Simulation summary

Crystal	Symmetry	System	Theory	Result
C7H4BrNS	P21	at 1.5 GPa	HSE06+D3	maximum first-shell Br–neighbour separation r_max 1.887 angstrom; change in cell volume -11.26 %
PbH3Br	Cmc21, orthorhombic	-	HSE06+D3	maximum first-shell Br–neighbour separation r_max 3.005 angstrom
Li2ZnBr2I2	P1	+2% uniaxial strain along [010]	HSE06	maximum first-shell Br–neighbour separation r_max 2.548 angstrom; average transverse strain -0.747 %
Sr4As2ClBr	P-1, triclinic	-	HSE06	maximum first-shell Br–neighbour separation r_max 3.375 angstrom
C10H18Br2N4S2Sn	P-1, triclinic	-	r2SCAN+D3(BJ)	maximum first-shell Br–neighbour separation r_max 2.358 angstrom
O2BrF	Cc	at 3 GPa	HSE06+D3	maximum first-shell Br–neighbour separation r_max 1.598 angstrom; change in cell volume -15.86 %
C7H5Br2NO2	P-1, triclinic	-1.5% uniaxial strain along [001]	r2SCAN+D3(BJ)	maximum first-shell Br–neighbour separation r_max 1.897 angstrom
MnRuBr6	C2/m, monoclinic	-0.8% biaxial strain in the (010) plane	r2SCAN+rVV10	maximum first-shell Br–neighbour separation r_max 2.773 angstrom; perpendicular strain ε⊥ along the (010) normal 0.496 %
C10H10Br6IN2P	C2/m, monoclinic	at 3 GPa	HSE06+D3	maximum first-shell Br–neighbour separation r_max 2.350 angstrom; change in cell volume -16.66 %
C5H5BrNO4Re	P-1, triclinic	at 1 GPa	rVV10	maximum first-shell Br–neighbour separation r_max 1.902 angstrom; change in cell volume -5.255 %
C7H7BrN2S	P-1, triclinic	-	HSE06+D3	maximum first-shell Br–neighbour separation r_max 1.887 angstrom
C13H11Br2N2Sb	Cm, monoclinic	-0.8% biaxial strain in the (001) plane	r2SCAN	maximum first-shell Br–neighbour separation r_max 3.054 angstrom
Li2IrBr2Cl4	P-1, triclinic	-1% biaxial strain in the (001) plane	r2SCAN+D3(BJ)	maximum first-shell Br–neighbour separation r_max 2.709 angstrom; perpendicular strain ε⊥ along the (001) normal 0.608 %
Ti2Cl3Br3	Amm2, orthorhombic	-	r2SCAN+D3(BJ)	maximum first-shell Br–neighbour separation r_max 2.580 angstrom
C16H11BrO	P21/c, monoclinic	at 1.5 GPa	HSE06+D3	maximum first-shell Br–neighbour separation r_max 1.919 angstrom; change in cell volume -9.810 %
SiH2Br2	C2/c, monoclinic	at 4 GPa	HSE06+D3	maximum first-shell Br–neighbour separation r_max 2.211 angstrom; change in cell volume -29.32 %